Calculations on LaPdAl3 (space group Pnma) with r2SCAN yield a La 5d partial density of states at the Fermi level per eV per La atom of 0.72, a La 4f partial density of states at the Fermi level per eV per La atom of 0.066, a Pd 4d partial density of states at the Fermi level per eV per Pd atom of 0.15 and an Al 3p partial density of states at the Fermi level per eV per Al atom of 0.25.